Simulation summary

Calculations on RuNb3(PO4)6 [R3] with DFT (r2SCAN) yield a d_NN(P–O) of 1.49 Å, a d_NN(Nb–O) of 1.94 Å and a d_NN(Ru–O) of 2.02 Å.
With DFT (r2SCAN), we obtain for cubic CuHfMoZr [F-43m, cubic] a d_NN(Hf–Cu) of 2.84 Å and a d_NN(Zr–Mo) of 2.84 Å.
Calculations on monoclinic AsBa4ClI2 [P2/m, monoclinic] with r²SCAN+rVV10 yield a d_NN(Ba–As) of 3.17 Å, a d_NN(Ba–Cl) of 3.23 Å and a d_NN(Ba–I) of 3.51 Å.
With DFT (r2SCAN), we obtain for FeGeSi30 [P1] a d_NN(Fe–Si) of 2.25 Å, a Si–Si nearest-neighbor distance of 2.34 Å and a d_NN(Ge–Si) of 2.38 Å.
With DFT (r2SCAN), we obtain for cubic CuPtSi [F-43m, cubic] a d_NN(Cu–Si) of 2.42 Å and a d_NN(Pt–Si) of 2.42 Å.
Calculations on hexagonal Co7La2 with DFT (r2SCAN) yield a Co–Co nearest-neighbor distance of 2.36 Å and a d_NN(La–Co) of 2.98 Å.
With DFT (r2SCAN), we obtain for monoclinic CPa2Te2 [C2/m, monoclinic] a d_NN(Pa–C) of 2.29 Å and a d_NN(Pa–Te) of 3.14 Å.
Calculations on tetragonal NiPt5Sb [P4/mmm, tetragonal] with DFT (r2SCAN) yield a d_NN(Pt–Sb) of 2.70 Å and a d_NN(Ni–Pt) of 2.74 Å.
Calculations on tetragonal CCo2InMn [P4/mmm, tetragonal] with DFT (r2SCAN) yield a d_NN(Co–C) of 1.96 Å, a d_NN(Mn–C) of 1.97 Å and a d_NN(Mn–In) of 2.77 Å.
Calculations on Ti3V [Fm-3m] with DFT (r2SCAN) yield a Ti–Ti nearest-neighbor distance of 2.80 Å and a d_NN(Ti–V) of 2.80 Å.
With DFT (r2SCAN), we obtain for tetragonal Au7Mg [I4/mmm, tetragonal] an Au–Au nearest-neighbor distance of 2.89 Å and a d_NN(Mg–Au) of 2.89 Å.
With DFT (r2SCAN), we obtain for monoclinic NpO8PaZn2 [C2/m, monoclinic] a d_NN(Np–O) of 1.84 Å, a d_NN(Zn–O) of 1.94 Å and a d_NN(Pa–O) of 2.04 Å.
With DFT (r2SCAN), we obtain for Sc4AuGaC2 [P-6m2] a d_NN(Sc–C) of 2.25 Å, a d_NN(Sc–Au) of 2.92 Å and a d_NN(Sc–Ga) of 2.99 Å.
Calculations on rhombohedral Br8CsGa2Rb [R-3, rhombohedral] with r²SCAN+rVV10 yield a d_NN(Ga–Br) of 2.33 Å, a d_NN(Rb–Br) of 3.44 Å and a d_NN(Cs–Br) of 3.71 Å.
Calculations on orthorhombic Mg3Sr3Zn8 [Immm, orthorhombic] with DFT (r2SCAN) yield a Zn–Zn nearest-neighbor distance of 2.64 Å, a d_NN(Mg–Zn) of 2.78 Å and a d_NN(Sr–Zn) of 3.22 Å.
Calculations on ZrPtZnIn [F-43m] with DFT (r2SCAN) yield a d_NN(Pt–In) of 2.85 Å, a d_NN(Zr–Pt) of 2.85 Å and a d_NN(Zr–Zn) of 2.85 Å.
Calculations on monoclinic BaCl8Na2Np [P2/m, monoclinic] with r²SCAN+rVV10 yield a d_NN(Np–Cl) of 2.60 Å, a d_NN(Na–Cl) of 2.71 Å and a d_NN(Ba–Cl) of 2.93 Å.
With DFT (r2SCAN), we obtain for monoclinic AuCa2Cu [P2_1/m, monoclinic] a d_NN(Cu–Au) of 2.62 Å and a d_NN(Ca–Cu) of 3.06 Å.
With DFT (r2SCAN), we obtain for orthorhombic CoPtZr2 [Pmc2_1, orthorhombic] a d_NN(Zr–Co) of 2.55 Å and a d_NN(Zr–Pt) of 2.76 Å.
Calculations on Ag2PHSe4 [P1] with DFT (r2SCAN) yield a d_NN(H–Se) of 1.48 Å, a d_NN(P–Se) of 2.20 Å and a d_NN(Ag–Se) of 2.61 Å.
Calculations on Sc4Ir3Pd [P4/mmm] with DFT (r2SCAN) yield a d_NN(Sc–Ir) of 2.77 Å and a d_NN(Sc–Pd) of 2.86 Å.
Calculations on wakefieldite (CeO4V) with r²SCAN+U yield a d_NN(V–O) of 1.71 Å and a d_NN(Ce–O) of 2.44 Å.
Calculations on rhombohedral Co3Ge2Zn2 [R-3m, rhombohedral] with DFT (r2SCAN) yield a d_NN(Co–Ge) of 2.31 Å and a d_NN(Co–Zn) of 2.50 Å.
With r²SCAN+rVV10, we obtain for InPuSn2Cl8 [P-1] a d_NN(Sn–Cl) of 2.53 Å, a d_NN(Pu–Cl) of 2.72 Å and a d_NN(In–Cl) of 3.09 Å.